Crystal	Space group	Functional	Result
K2MoNpO6	I4/mmm	r2SCAN+U	quadrupole coupling size (Mo) 3.48 MHz; highest NQR line (Mo) 1.05 MHz
La2Rh4Sb3Zn	P-4m2	DFT-r2SCAN	quadrupole coupling size (Zn) 7.49 MHz; highest NQR line (Zn) 2.25 MHz